Calculated properties

According to DFT-r2SCAN, manganese platinum boride (Mn9Pt2B8) in I-4m2, #119 has a surface energy of the lowest termination of the easiest face of 2.45 J/m².
At the DFT-r2SCAN level, V4CoNi3Cu4 in P-1 shows a density of 8.20 g/cm³ and a states at Fermi level of 0.723 per eV per atom.
At the DFT-r2SCAN level, the (012) surface of Mo2P in Pnma shows a surface energy of 1.95 J/m2.
According to r²SCAN+rVV10, indium molybdenum nitride (In2Mo2N3) in P-6m2, #187 has a density of 8.19 g/cm³, a cohesive energy of 4.97 eV/atom and a states at Fermi level of 0.165 per eV per atom.